Calculated properties

Q: What does r²SCAN+D3(BJ)-ATM give for Zn2SeS in P3m1 (-1% uniaxial strain along [11-20])?
A: The V/N is 20.8 A^3/atom.

Q: What does PET-OMAD-S (machine-learned potential) give for tetragonal CsKMgS<sub>2</sub> (cesium potassium magnesium sulfide) in P-4m2?
A: The enthalpy of formation is -0.88 eV per atom.

Q: What does GGA-PBEsol give for rhombohedral intermetallic Ti<sub>3</sub>TaCo<sub>8</sub> in R3m (remark: doubtful)?
A: The net magnetization is 0.07 Bohr magnetons per atom.

Q: What does PET-MAD-S 1.6 (machine-learned potential) give for Ta2VC3 in C2/c (+3.38% shear strain between [100] and [010])?
A: The E<sub>strain</sub> is 4.963 meV/atom and the shearing stress is 4.736 GPa.

Q: What does RPBE give for CdHg2S3 in Imm2 (remark: without LO-TO splitting)?
A: The highest optical phonon frequency at Γ is 286 cm-1.

Task: estimate the CHGNet 0.3.0 (machine-learned potential) result for monoclinic WHfSi<sub>2</sub>O<sub>8</sub> in Pm.
Answer: B<sub>0</sub> 217 GPa

Q: What does EAM (force field) give for Ti3W2Al11 in P4mm (-1.6% uniaxial strain along [110])?
A: The V/N is 16.9 A^3/atom.

Q: What does LDA give for monoclinic AgCuCr<sub>2</sub>Se<sub>4</sub> (silver copper chromium selenide) in Cm (+2% (001) biaxial strain)?
A: The maximum first-shell Se–neighbour separation r<sub>max</sub> is 2.649 Å and the relative change in the (001) interplanar spacing is -2.398 %.

Q: What does EAM (force field) give for CsCl-type NiAl (+1.5% (001) biaxial strain)?
A: The lowest optical-branch frequency at the BZ center (negative for an imaginary mode) is 315.7 cm-1.

Task: estimate the PBE+D3(BJ) result for HfTaS2Se2 in No. 156.
Answer: average DOS within approximately ±0.2 eV of the Fermi level 0.380 states/eV per atom

Q: What does GGA-PBEsol give for tetragonal TiNbO<sub>4</sub> (titanium niobium oxide) in I-4m2?
A: The lattice parameter along the a axis is 3.902 Å, the unit-cell parameter c is 9.570 Å, the mass density is 4.668 g/cm^3, the mean distance to the closest neighbouring atom is 1.987 Å, the shortest O nearest-neighbour distance is 1.987 Å and the maximum first-shell O–neighbour separation r<sub>max</sub> is 2.013 Å.

Task: estimate the PET-OMAD-S (machine-learned potential) result for orthorhombic intermetallic TiWCu<sub>6</sub> in Pmm2.
Answer: V/N 12.4 A^3/atom